Computed values

According to DFT (r2SCAN), an extra Pd atom in amorphous Ta4N (relaxed from the largest voids, mean over sites) (remark: this method missed its lab check; a learned potential made the glass; single hops understate the barrier to diffusion) has a minimum single-hop barrier of 2.06 eV and a solution energy at the saddle point of the lowest-barrier hop, relative to bulk Pd of 1.44 eV. At the DFT (r2SCAN) level, zinc interstitial in amorphous Ti₄₂Si₈N₅₀ (initially placed in the largest voids and relaxed, averaged over sites) (remark: this method missed its lab check; a learned potential made the glass; the glass settled further at some sites; other atoms move most in some hops; some hops don't start from their lowest state; single hops understate the barrier to diffusion) shows a minimum single-hop barrier of 1.89 eV and a solution energy at the saddle point of the lowest-barrier hop, relative to bulk Zn of 2.49 eV. At the PBEsol on r²SCAN geometries level, an extra Sb atom in amorphous W4N (relaxed from the largest voids, mean over sites) (remark: the same calculation in r2SCAN missed its lab check; a learned potential made the glass; single hops understate the barrier to diffusion) shows a minimum single-hop barrier of 1.93 eV and a solution energy at the saddle point of the lowest-barrier hop, relative to bulk Sb of 3.53 eV. At the DFT (r2SCAN) level, bismuth interstitial in amorphous NbN (initially placed in the largest voids and relaxed, averaged over sites) (remark: this method missed its lab check; a learned potential made the glass; a lower path may be missing; the glass settled further at some sites; other atoms move most in some hops; single hops understate the barrier to diffusion) shows a minimum single-hop barrier of 3.00 eV and a solution energy at the saddle point of the lowest-barrier hop, relative to bulk Bi of 5.54 eV.